Calculated properties

| crystal | case | theory | remark | ΔE‡ from the separately adsorbed reactants [eV] |
|---|---|---|---|---|
| reaction dmbd* + O* → CH3C(CH)C(CH2)CH3* + OH* on Ru(0001) | dmbd: 2,3-dimethylbutadiene | optB88-vdW//rev-vdW-DF2 | the same calculation in rev-vdW-DF2 missed its lab check | 1.37 |
| surface step CHCHC* + O* → CCHC* + OH* on the (111) face of rhodium | - | r2SCAN+rVV10//rev-vdW-DF2 | the same calculation in rev-vdW-DF2 missed its lab check; the slab's lower magnetic state isn't used | 1.62 |
| the reaction MoO2(CH3)I* + H* → MoO2I* + CH4* on Mo(321) | - | RPBE//rev-vdW-DF2 | only an estimate, as no saddle converged | 1.48 |
| reaction Me-amd* + HI* → HMe-amd* + I* on Ir(111) | HMe-amd: N,N'-dimethylacetamidine, Me-amd: N,N'-dimethylacetamidinate | RPBE//rev-vdW-DF2 | - | 0.48 |
| the reaction CH3CCH2* + O* → CH3CCH* + OH* on W(110) | - | RPBE//rev-vdW-DF2 | a lower path, on which other bonds change too, may exist | 1.33 |
| reaction Cu(dmap)* + H* → Cu* + Hdmap* on Cu(111) | Hdmap: 1-dimethylamino-2-propanol, dmap: 1-dimethylamino-2-propoxide | optB88-vdW//rev-vdW-DF2 | the same calculation in rev-vdW-DF2 missed its lab check; the saddle is only one stage's, and another may be higher; DFT didn't follow the whole path | 0.87 |
| Al(CH3)3* + TiI4* → Al(CH3)3I* + TiI3* step on the (110) surface of Al3Ti with Al termination | - | rev-vdW-DF2 | this method missed its lab check; close to its periodic image, so may depend on the cell's size; the path may rise further; a much lower path may exist; only an estimate, as no saddle converged | 1.88 |